DFT results

Crystal; Symmetry; Theory; Remark; Highest optical phonon frequency at Γ [cm-1]
Pt2CdSn; P-6m2; DFT-LDA; without LO-TO splitting; 171